formula, symmetry, system, method, result
Cd5ZnS3Se3, "P3m1, #156", -, PBEsol, elastic stiffness c13 41.01 GPa; elastic stiffness c33 96.81 GPa; elastic stiffness c44 15.12 GPa; Voigt-Reuss-Hill Poisson ratio ν_VRH 0.361; isotropic aggregate VP 3.955 km s⁻¹; polycrystalline transverse sound velocity 1.846 km s⁻¹
AgAu3O2, R-3m, -, PBEsol, elastic stiffness c13 68.19 GPa; elastic stiffness c33 89.62 GPa; elastic stiffness c44 5.60 GPa; Voigt-Reuss-Hill Poisson ratio ν_VRH 0.436; isotropic aggregate VP 2.772 km s⁻¹; polycrystalline transverse sound velocity 0.930 km s⁻¹
ZrTiCo2Sb2, P-4m2, -, LDA, elastic stiffness c13 90.03 GPa; elastic stiffness c33 304.3 GPa; elastic stiffness c44 68.85 GPa; Voigt-Reuss-Hill Poisson ratio ν_VRH 0.279; isotropic aggregate VP 5.786 km s⁻¹; polycrystalline transverse sound velocity 3.202 km s⁻¹
yttrium monoiodide (YI), "P-3m1, #164", -, r2SCAN+D3(BJ), elastic stiffness c13 8.77 GPa; elastic stiffness c33 37.73 GPa; elastic stiffness c44 6.62 GPa; Voigt-Reuss-Hill Poisson ratio ν_VRH 0.358
TiNbC2, "P4/mmm, #123", -, revPBE, elastic stiffness c13 108.9 GPa; elastic stiffness c33 604.1 GPa; elastic stiffness c44 183.8 GPa; Voigt-Reuss-Hill Poisson ratio ν_VRH 0.200; isotropic aggregate VP 9.325 km s⁻¹; polycrystalline transverse sound velocity 5.714 km s⁻¹
Ti2CN, "P4/mmm, #123", -, PBE, elastic stiffness c13 126.0 GPa; elastic stiffness c33 543.9 GPa; elastic stiffness c44 192.7 GPa
SnSiC2, "R3m, #160", -, PBEsol, elastic stiffness c13 65.44 GPa; elastic stiffness c33 401.7 GPa; elastic stiffness c44 99.54 GPa
hcp copper, -, -, PBEsol, elastic stiffness c13 103.7 GPa; elastic stiffness c33 299.6 GPa; elastic stiffness c44 49.53 GPa
niobium monosulfide (NbS), "P-6m2, #187", -, PBEsol, elastic stiffness c13 139.0 GPa; elastic stiffness c33 398.3 GPa; elastic stiffness c44 129.2 GPa; Voigt-Reuss-Hill Poisson ratio ν_VRH 0.269; isotropic aggregate VP 7.085 km s⁻¹; polycrystalline transverse sound velocity 3.980 km s⁻¹
InGaS2, R3m, -, LDA, elastic stiffness c13 17.33 GPa; elastic stiffness c33 43.98 GPa; elastic stiffness c44 14.18 GPa; Voigt-Reuss-Hill Poisson ratio ν_VRH 0.258
RbInS2, "I4/mcm, #140", -, PBEsol, elastic stiffness c13 8.12 GPa; elastic stiffness c33 91.95 GPa; elastic stiffness c44 10.29 GPa; Voigt-Reuss-Hill Poisson ratio ν_VRH 0.259; isotropic aggregate VP 3.266 km s⁻¹; polycrystalline transverse sound velocity 1.863 km s⁻¹
CdMg, "P-6m2, #187", on the lattice of CdZn, PBE, elastic stiffness c13 51.58 GPa; elastic stiffness c33 74.49 GPa; elastic stiffness c44 19.32 GPa; Voigt-Reuss-Hill Poisson ratio ν_VRH 0.336; isotropic aggregate VP 4.383 km s⁻¹; polycrystalline transverse sound velocity 2.179 km s⁻¹